With DFT-PBEsol, we obtain for trigonal Ta3HfC2As2 (space group #156) a lowest zone-centre optic mode frequency (negative when imaginary) of 85.37 cm-1, a 300 K lattice-scattering resistivity in the basal plane of 18.62 μΩ·cm, an e-ph resistivity at 300 K (I ∥ c) of 16.85 μΩ·cm, a λep of 0.324 and a 300 K electron mean free path of 10.54 nm.

Calculations on tetragonal Ir2NbTaLa (space group #119) with SCAN yield a computed E_gap of 0.00 eV.

With MACE-MPA-0 (machine-learned potential), we obtain for cubic InNiRuSc (space group #216) a longitudinal sound velocity vl (polycrystalline) of 5.042 km/s, an isotropic aggregate VS of 2.517 km/s and an elastic Debye temperature θD of 332.6 K.

With DFT (r2SCAN), we obtain for monoclinic InTlRb2O4 (space group #10) (+2% biaxial strain in the (010) plane) a lowest zone-centre optic mode frequency (negative when imaginary) of 67.01 cm-1, a mean electronic dielectric constant ε∞ of 4.212 and a directionally averaged long-wavelength refractive index of 2.052.